Computed values

Within r²SCAN, Cs3K2AgSb2 (R-3m) is found to have a heat of formation of -0.6 eV/atom. RbKCsTiOF5 (Imm2) was studied in SevenNet-l3i5 (machine-learned potential), where its heat of formation equals -3.0 eV/atom. Within PET-OMAD-S (machine-learned potential), Zr2Ti2PbSb (I4mm) is found to have a heat of formation of -0.5 eV/atom. intermetallic BaAu2Ga (R-3m) was studied in HSE, where its heat of formation equals -0.6 eV/atom. Within GGA-PBEsol, intermetallic MgCdSn2Bi4 (I-4) is found to have a heat of formation of 0.1 eV/atom. Within r2SCAN+rVV10, Cd3MnSe4 (R3m) (remark: not the ground state) is found to have a heat of formation of -0.8 eV/atom. Within LDA, Y6PO12 (R-3) is found to have a heat of formation of -3.5 eV/atom. Within PET-OMat-S (machine-learned potential), yttrium gallium selenide (Y2Ga2Se) (R-3m) is found to have a heat of formation of -1.2 eV/atom.